trigonal TaVN<sub>2</sub> (#156) | PET-OMAD-S (machine-learned potential) | second-order elastic constant C<sub>11</sub> 230.0 GPa | second-order elastic constant C<sub>12</sub> 243.8 GPa | second-order elastic constant C<sub>13</sub> 227.2 GPa | second-order elastic constant C<sub>33</sub> 434.6 GPa | second-order elastic constant C<sub>44</sub> -445.2 GPa